Computed values

the reaction Ru(C6H6)(chd)* → Ru(cyclo[CCHCHCHCHCH])(chd)* + H* on Ru(0001) precovered with 7.5 NH per nm², 1.59 nm² cell, chd: 1,3-cyclohexadiene by harmonic transition-state theory on r2SCAN+rVV10//rev-vdW-DF2 (remark: the same calculation in rev-vdW-DF2 missed its lab check on clean surfaces' barriers; may be too fast, as any rise to the separated fragments isn't counted) → base-10 logarithm of the forward reaction rate constant in s⁻¹ at 200 °C 3.6, base-10 logarithm of the forward reaction rate constant in s⁻¹ at 300 °C 5.1, base-10 logarithm of the forward reaction rate constant in s⁻¹ at 400 °C 6.1, decadic logarithm of the reactive sticking coefficient at 300 °C in the absence of blocking by the layer -3.4
transfer of one I atom from adsorbed Al(N(CH$_{3}$)$_{2}$)I2 to the Al-terminated γ-TiAl(110) surface to leave adsorbed Al(N(CH$_{3}$)$_{2}$)I by harmonic transition-state theory on rev-vdW-DF2 (remark: this method missed its lab check on barriers) → base-10 logarithm of the forward reaction rate constant in s⁻¹ at 200 °C 12.0, base-10 logarithm of the forward reaction rate constant in s⁻¹ at 300 °C 12.0, base-10 logarithm of the forward reaction rate constant in s⁻¹ at 400 °C 12.1, log10 k$_{b}$ (s⁻¹ per site, unit coverages) at 300 °C 11.4, log10 of the reaction probability per gas-surface collision at 300 °C 0.0
Al(CH$_{3}$)$_{2}$Cl* → Al(CH$_{3}$)Cl* + CH$_{3}$* on Al/Co-terminated CoAl(110) by harmonic transition-state theory on RPBE//rev-vdW-DF2 (remark: it probably has a faster way to split) → base-10 logarithm of the forward reaction rate constant in s⁻¹ at 200 °C 8.6, base-10 logarithm of the forward reaction rate constant in s⁻¹ at 300 °C 9.2, base-10 logarithm of the forward reaction rate constant in s⁻¹ at 400 °C 9.6, log10 k$_{b}$ (s⁻¹ per site, unit coverages) at 300 °C 4.9, log10 of the reaction probability per gas-surface collision at 300 °C -3.9
reaction SiF$_{2}$I(a) → SiF$_{2}$(a) + I(a) on PtSi(011), Si termination, b < a < c axis convention by harmonic transition-state theory on optB88-vdW//rev-vdW-DF2 (remark: the same calculation in rev-vdW-DF2 missed its lab check on barriers) → base-10 logarithm of the forward reaction rate constant in s⁻¹ at 200 °C 11.5, base-10 logarithm of the forward reaction rate constant in s⁻¹ at 300 °C 11.7, base-10 logarithm of the forward reaction rate constant in s⁻¹ at 400 °C 11.8, log10 k$_{b}$ (s⁻¹ per site, unit coverages) at 300 °C 8.1